Simulation summary

compound & space group & system & theory & remark & near-Fermi-level density of states (DOS, window half-width ≈ 0.2 eV) [states/eV per atom] & spin polarisation near the Fermi level [%] & maximum local spin moment [Bohr magnetons] \\
\hline
orthorhombic Co$_2$IrCr(001) surface & #63 & 6.0 Å thick film & GGA-PBEsol & doubtful & 0.959 & -26.52 & 1.809 \\